Calculated properties

With r²SCAN, we obtain for a hydrogen interstitial defect complexed with aluminum-site silicon in θ-alumina (charge 0, C1 symmetry, local vibrational mode: the highest of 3, mainly a stretch of Si-H) a KE(defect H)/KE(mode) of 0.98.
Calculations on a hydrogen interstitial defect complexed with oxygen-site nitrogen in tetragonal rutile tin dioxide (charge 0, Cs symmetry, local vibrational mode: the highest of 4, mainly a stretch of N-H) with r²SCAN yield a KE(defect H)/KE(mode) of 0.94, a KE(defect N)/KE(mode) of 0.06 and a tilt of the defect H atom's oscillation direction away from the c-axis of 90 °.
Calculations on the oxygen self-interstitial in cubic yttrium oxide (charge +2, C1 symmetry, local vibrational mode: the 2nd highest of 2, an asymmetric O-O-O stretch) with r²SCAN yield a KE(defect O)/KE(mode) of 0.44, a mode KE fraction on an O neighbour at 1.47 Å from the defect O (higher value of 2 such neighbours) of 0.23, a kinetic energy distribution (KED) fraction of the mode for O at 1.47 Å from the defect O (lower-share atom of 2) of 0.19 and an angle between ⟨110⟩ and the displacement of the defect O atom of 8 °.
Calculations on gallium-site silicon complexed with gallium-site aluminum in α-gallium nitride (charge +1, Cs symmetry, local vibrational mode: the 9th highest of 9 found about its light atoms, in a phonon gap) with r²SCAN (remark: further local modes may be missing) yield a KE(defect Al)/KE(mode) of 0.27, a KE(defect Si)/KE(mode) of 0.15, a fraction of the mode's kinetic energy on one N atom 1.88 Å from the defect Al atom of 0.05, a fraction of the mode's kinetic energy on one N atom 1.79 Å from the defect Si atom of 0.05, a fraction of the mode's kinetic energy on an N atom 1.78 Å from the defect's Si (largest fraction among 3 such atoms) of 0.04 and a kinetic energy distribution (KED) fraction for the 2nd most contributing of 3 N atoms located 1.78 Å from the defect Si of 0.03.
With r²SCAN, we obtain for interstitial H in cubic BAs (F-43m) (charge -1, C3v symmetry, local vibrational mode: the 2nd highest of 4, a bend or wag of H across its bond to B, 2-fold degenerate) a KE(defect H)/KE(mode) of 0.98.
Calculations on gallium-site copper complexed with gallium-site boron in ZB gallium arsenide (charge -1, Cs symmetry, local vibrational mode: the 2nd highest of 3) with r²SCAN yield a KE(defect B)/KE(mode) of 0.94, a fraction of the mode's kinetic energy on one As atom 2.17 Å from the defect B atom of 0.03 and an angle between ⟨100⟩ and the displacement of the defect B atom of 17 °.
With r²SCAN, we obtain for interstitial H next to interstitial H in 3C-SiC (F-43m) (3C polytype, charge 0, Cs symmetry, local vibrational mode: the 3rd highest of 5, a bend or wag of H across its bond to Si) a kinetic energy distribution (KED) fraction of the mode for the defect H nearest Si of 0.94 and a tilt of the mode eigenvector away from a ⟨111⟩ direction at the defect H closest to Si of 20 °.
Calculations on the nitrogen self-interstitial complexed with aluminum-site silicon in wurtzite aluminum nitride (P63mc, #186) (charge +1, Cs symmetry, local vibrational mode: the highest of 2, mainly a stretch of N-N) with r²SCAN yield a KE(defect N)/KE(mode) of 0.60, a mode kinetic energy fraction on N at 1.36 Å from the defect's N of 0.36, a KE(defect Si)/KE(mode) of 0.02 and a tilt of the defect N atom's oscillation direction away from the c-axis of 55 °.
Calculations on a hydrogen interstitial defect complexed with hafnium-site lanthanum in HZO (HfZrO4) (Pc, #7) (polar orthorhombic phase, Hf and Zr in alternate (001) planes, charge -2, C1 symmetry, local vibrational mode: the highest of 3) with r²SCAN yield a KE(defect H)/KE(mode) of 0.98.
Calculations on P on In's site next to P on In's site in zinc-blende InP (F-43m) (charge 0, C1 symmetry, local vibrational mode: the 13th highest of 15 found about its light atoms, in a phonon gap) with r²SCAN (remark: further local modes may be missing) yield a share of the mode's kinetic energy on the defect's P with the longer distance to its nearest P of 0.36, an E_kin(atom)/E_kin(mode) for one P at 2.19 Å from the defect P of 0.13, a share of the mode's kinetic energy on the defect's P with the shorter distance to its nearest P of 0.08, an E_kin(atom)/E_kin(mode) for one P at 2.27 Å from the defect P of 0.07, an E_kin(atom)/E_kin(mode) for one P at 2.28 Å from the defect P of 0.06 and an E_kin(atom)/E_kin(mode) for one P at 2.29 Å from the defect P of 0.05.
With r²SCAN, we obtain for lanthanum-site zirconium complexed with oxygen-site nitrogen in hexagonal lanthanum oxide (charge 0, at a 4-fold site of O, C3v symmetry, local vibrational mode: the 2nd highest of 2, mostly of atoms other than the defect's N) (remark: may lie within the host's longitudinal optical band) a fraction of the mode's kinetic energy on an O atom 2.79 Å from the defect's N (largest fraction among 3 such atoms) of 0.24, a kinetic energy distribution (KED) fraction for the 2nd most contributing of 3 O atoms located 2.79 Å from the defect N of 0.13, a fractional contribution to the mode's kinetic energy from the 3rd largest contributor of 3 oxygen atoms 2.79 Å from the defect's nitrogen of 0.12, a KE(defect N)/KE(mode) of 0.10 and a mode KE fraction on one Zr (1.97 Å from defect N) of 0.03.
With r²SCAN, we obtain for a silicon-on-hafnium antisite defect complexed with a silicon-on-hafnium antisite defect in hafnon (hafnium silicate) (charge +2, C1 symmetry, local vibrational mode: the highest of 4 found about its light atoms, in a phonon gap) (remark: further local modes may be missing) a fraction of the mode's kinetic energy on one O atom 1.72 Å from the defect Si atom of 0.04, a proportion of the vibrational mode's kinetic energy carried by an O neighbour 1.60 Å away from the Si of the defect (lesser share of 2 such neighbours) of 0.03 and a fraction of the mode's kinetic energy on a nearby O atom of 0.02.
Calculations on Si on Zr's site next to Ta on Zr's site in monoclinic ZrO2 (P21/c) (charge +1, C1 symmetry, local vibrational mode: the highest of 2, mainly a stretch of O-Si) with r²SCAN yield a fraction of the mode's kinetic energy on one O atom 1.64 Å from the defect Si atom of 0.71, a KE(defect Si)/KE(mode) of 0.20 and a fraction of the mode's kinetic energy on one O atom 1.71 Å from the defect Si atom of 0.04.
With r²SCAN, we obtain for fluorine-site oxygen complexed with fluorine-site oxygen in α-calcium fluoride (charge 0, D2h symmetry, local vibrational mode: the 2nd highest of 3) a fraction of the mode's kinetic energy on one of the two O atoms of the defect of 0.36, an E_kin(atom)/E_kin(mode) for the other of the two O atoms in the defect of 0.32, a mode KE fraction on one Ca (2.24 Å from defect O) of 0.10, a mode KE fraction on one Ca (2.25 Å from defect O) of 0.10 and a vibration angle from a ⟨110⟩ direction for one of the two defect O atoms of 0 °.
Calculations on B on Si's site next to interstitial O in zinc-blende SiGe (F-43m) (an ordered alloy, charge -1, C1 but nearly Cs symmetry, local vibrational mode: the 5th highest of 6, mainly a stretch of Ge-O) with r²SCAN (remark: the structure may be metastable in r2SCAN) yield a mode KE fraction on one Si (1.60 Å from defect O) of 0.49, a KE(defect O)/KE(mode) of 0.26, a mode KE fraction on one Ge (1.81 Å from defect O) of 0.18 and an angle between ⟨110⟩ and the displacement of the defect O atom of 13 °.
With r²SCAN, we obtain for tellurium-site phosphorus complexed with cadmium-site silver in zinc-blende cadmium telluride (charge +2, Cs symmetry, local vibrational mode: the highest of 4, mainly a stretch of Ag-P) (remark: the structure may be metastable in r2SCAN) a KE(defect P)/KE(mode) of 0.76, a fraction of the mode's kinetic energy on one Ag atom 2.33 Å from the defect P atom of 0.23 and an angle between ⟨111⟩ and the displacement of the defect P atom of 4 °.
With r²SCAN, we obtain for B on Si's site next to interstitial Mn in diamond cubic Si (Fd-3m) (charge 0, Cs but nearly C3v symmetry, local vibrational mode: the 2nd highest of 3) (remark: less sure, as it changed much in a smaller cell) a KE(defect B)/KE(mode) of 0.63, a mode KE fraction on one Si (2.13 Å from defect B) of 0.15, a fraction of the mode's kinetic energy on a Si atom 2.15 Å from the defect's B atom (larger fraction of 2 such atoms) of 0.06, a fraction of the mode's kinetic energy on a Si atom 2.15 Å from the defect's B atom (smaller fraction of 2 such atoms) of 0.05 and an angle between ⟨111⟩ and the displacement of the defect B atom of 23 °.
Calculations on molybdenum-site titanium complexed with sulfur-site oxygen in 2H-molybdenum disulfide (P63/mmc, #194) (2H polytype, at the measured lattice, charge -1, Cs symmetry, local vibrational mode: the 3rd highest of 3, mostly of atoms other than the defect's O, in a phonon gap) with r²SCAN yield a fraction of the mode's kinetic energy on a Mo atom 2.05 Å from the defect's O atom (larger fraction of 2 such atoms) of 0.17, a fraction of the mode's kinetic energy on a Mo atom 2.05 Å from the defect's O atom (smaller fraction of 2 such atoms) of 0.17, a mode KE fraction on one Ti (2.00 Å from defect O) of 0.15 and a fraction of the mode's kinetic energy on a nearby S atom of 0.12.
Calculations on the oxygen self-interstitial complexed with gallium-site silicon in monoclinic gallium oxide (charge -1, at a 4-fold site of Ga, C1 symmetry, local vibrational mode: the highest of 3) with r²SCAN (remark: the structure may be metastable in r2SCAN) yield a fraction of the mode's kinetic energy on one O atom 1.71 Å from the defect Si atom of 0.57, a KE(defect O)/KE(mode) of 0.27, a KE(defect Si)/KE(mode) of 0.06 and a mode kinetic energy fraction on O at 2.34 Å from the defect's O of 0.04.
With r²SCAN, we obtain for lanthanum-site strontium complexed with oxygen-site nitrogen in rhombohedral perovskite lanthanum aluminate (charge +2, C1 symmetry, local vibrational mode: the 2nd highest of 3 found about its light atoms, mainly a stretch of O-N) a fraction of the mode's kinetic energy on a nearby O atom of 0.51, a fraction of the mode's kinetic energy on one Al atom 1.83 Å from the defect N atom of 0.18, a KE(defect N)/KE(mode) of 0.10, a fraction of the mode's kinetic energy on one O atom 1.46 Å from the defect N atom of 0.09 and a fraction of the mode's kinetic energy on one O atom 1.51 Å from the defect N atom of 0.03.
With r²SCAN, we obtain for indium-site zinc complexed with oxygen-site nitrogen in bixbyite indium oxide (charge -1, C1 symmetry, local vibrational mode: the only one, mainly a stretch of In-N) a KE(defect N)/KE(mode) of 0.83, a fraction of the mode's kinetic energy on one In atom 2.11 Å from the defect N atom of 0.03 and an angle between ⟨111⟩ and the displacement of the defect N atom of 22 °.
Calculations on a hydrogen interstitial defect complexed with selenium-site chlorine in cubic zinc selenide (charge 0, C2v symmetry, local vibrational mode: the 2nd highest of 4, a bend or wag of H across its bonds to Zn and Zn) with r²SCAN yield a KE(defect H)/KE(mode) of 0.97, a KE(defect Cl)/KE(mode) of 0.03 and an angle between ⟨100⟩ and the displacement of the defect H atom of 0 °.
Calculations on S on O's site next to a vacancy of Zn in wurtzite ZnO (P63mc) (charge 0, Cs symmetry, local vibrational mode: the 2nd highest of 4 found about its light atoms, mostly of atoms other than the defect's S, in a phonon gap) with r²SCAN yield a fraction of the mode's kinetic energy on one O atom 1.75 Å from the defect S atom of 0.65 and a KE(defect S)/KE(mode) of 0.10.
Calculations on O on As's site next to a vacancy of Al in zinc-blende AlAs (F-43m) (charge 0, C3v symmetry, local vibrational mode: the 3rd highest of 5, mostly of atoms other than the defect's O, 2-fold degenerate, in a phonon gap) with r²SCAN (remark: the ground state's spin is unsure) yield a fractional contribution of a nearby aluminum atom to the kinetic energy of the mode (4th highest of 4 such contributions) of 0.04.
With r²SCAN, we obtain for oxygen-site sulfur complexed with hafnium-site magnesium in monoclinic hafnium oxide (P21/c, #14) (charge +2, at a 3-fold site of O, C1 symmetry, local vibrational mode: the 2nd highest of 2, mainly a stretch of O-S) (remark: may lie within the host's longitudinal optical band) a fraction of the mode's kinetic energy on one O atom 1.62 Å from the defect S atom of 0.61 and a KE(defect S)/KE(mode) of 0.24.
Calculations on tungsten-site tantalum complexed with sulfur-site nitrogen in tungstenite (tungsten disulfide) (P63/mmc, #194) (2H polytype, at the measured lattice, charge -1, Cs symmetry, local vibrational mode: the 2nd highest of 4, mainly a stretch of Ta-N) with r²SCAN yield a KE(defect N)/KE(mode) of 0.95, a mode KE fraction on one Ta (2.03 Å from defect N) of 0.02 and a tilt of the defect N atom's oscillation direction away from the c-axis of 66 °.
Calculations on a hydrogen interstitial defect complexed with the antimony vacancy in zinc-blende gallium antimonide (charge 0, Cs symmetry, local vibrational mode: the 3rd highest of 3, a bend or wag of H across its bond to Ga) with r²SCAN yield a KE(defect H)/KE(mode) of 0.98 and an angle between ⟨111⟩ and the displacement of the defect H atom of 19 °.
Calculations on a silicon-on-nitrogen antisite defect complexed with silicon-site magnesium in β-silicon nitride (P63/m, #176) (charge -1, C1 symmetry, local vibrational mode: the 4th highest of 6, mostly of atoms other than the defect's Mg, in a phonon gap) with r²SCAN (remark: the structure may be metastable in r2SCAN) yield a fraction of the mode's kinetic energy on one N atom 1.92 Å from the defect Mg atom of 0.42, a modal KE fraction (nearby Si, higher value of 2) of 0.16, a fraction of the mode's kinetic energy on a nearby Si atom (smaller contribution of 2 such atoms) of 0.11, a fraction of the mode's kinetic energy on one N atom 2.50 Å from the defect Mg atom of 0.06 and a KE(defect Mg)/KE(mode) of 0.04.
Calculations on oxygen-site nitrogen complexed with oxygen-site nitrogen in anatase (titanium dioxide) (charge +4, C2 symmetry, local vibrational mode: the only one, mainly a stretch of N-N) with r²SCAN yield a fraction of the mode's kinetic energy on one of the two N atoms of the defect of 0.50, an E_kin(atom)/E_kin(mode) for the other of the two N atoms in the defect of 0.50 and an angle between the c axis and the displacement of the other of the two N atoms in the defect of 85 °.
Calculations on Cl on Te's site next to interstitial H in ZnTe (F-43m) (charge 0, C2v symmetry, local vibrational mode: the highest of 4, an asymmetric Zn-H-Zn stretch) with r²SCAN yield a KE(defect H)/KE(mode) of 0.99 and an angle between ⟨110⟩ and the displacement of the defect H atom of 0 °.
With r²SCAN, we obtain for a hydrogen interstitial defect complexed with gallium-site silicon in zinc-blende gallium phosphide (F-43m, #216) (charge 0, C3v symmetry, local vibrational mode: the 2nd highest of 4, a bend or wag of H across its bond to Si, 2-fold degenerate) a KE(defect H)/KE(mode) of 0.98.
Calculations on germanium-site silicon complexed with germanium-site hafnium in quartz-type germanium dioxide (charge 0, C1 symmetry, local vibrational mode: the 6th highest of 9, in a phonon gap) with r²SCAN yield a KE(defect Si)/KE(mode) of 0.33, a fraction of the mode's kinetic energy on one O atom 1.63 Å from the defect Si atom of 0.24, a fraction of the mode's kinetic energy on one O atom 1.64 Å from the defect Si atom of 0.20, a modal KE fraction (nearby Ge, higher value of 2) of 0.07, a fraction of the mode's kinetic energy on a nearby Ge atom (smaller contribution of 2 such atoms) of 0.07 and a fraction of the mode's kinetic energy on one O atom 1.61 Å from the defect Si atom of 0.02.